First-principles data

| crystal | system | theory | remark | result |
|---|---|---|---|---|
| interstitial O at the Σ3 (111)[1-10] symmetric tilt grain boundary in fluorite NiSi2 | solute at its minimum-energy site, area per solute 0.88 nm² | r2SCAN | - | shortest O–Si interatomic distance involving the solute 1.59 Å; Bader charge of solute O -1.71 e; V_Voronoi of the O solute 19.2 Å³ |
| O interstitial at the coincidence-lattice interface between tetragonal MoSi2(110) and Si-terminated 3C-SiC(111) | optimal segregation site, A = 0.71 nm² per solute, coincidence lattice of 4:9 surface meshes, azimuthal rotation 0.1°, SiC strained by -2% and -2.3% | r2SCAN | an idealized interface, with no sites tried inside the SiC | shortest O–Si interatomic distance involving the solute 1.65 Å; shortest O–Mo interatomic distance involving the solute 2.19 Å; Bader charge of solute O -1.69 e; V_Voronoi of the O solute 11.0 Å³ |